crystal, case, functional, remark, leading-edge position of the O K-edge XAS at σ_abs = 0.25 Mb [eV], "E_centroid (O K-edge XAS, 528–548 eV) [eV]", energy of the 1st of 2 peaks in the oxygen K-edge X-ray absorption spectrum [eV], hν at the 2nd of 2 O K-edge absorption maxima [eV]
amorphous InGaZnO4, "mean spectrum of 8 random O atoms, defect-free quenched configuration #3, spectral broadening 1 eV, measured ZnO peak used as the energy calibration standard", r2SCAN with a full core hole, such values missed their lab check; a learned potential made the glass, 532.09, 538.57, 534.5, 537.9